Simulation summary

According to optB88-vdW, Mg2Pd3Ga (P-3m1) has a cell volume per atom of 15 Å³/atom.

At the GGA-PBEsol level, B3P2Sb (Imm2) (+1.2% uniaxial strain along [100]) shows an a-axis length of 3.388 Å, a length of lattice vector b of 10.05 Å, a lattice parameter c of 4.748 Å, a theoretical density of 4.438 g/cm^3, an average nearest-neighbor distance of 1.996 Å and a shortest center-to-vertex distance in the B coordination polyhedron of 1.950 Å.

At the vdW-DF2 level, B1 Cu1 S2 (No. 122) shows a heat of formation of -0.4 eV/atom.

At the r²SCAN level, Ge1 In2 O7 Si1 (No. 74) shows an electron band mass of 0.27 m_0.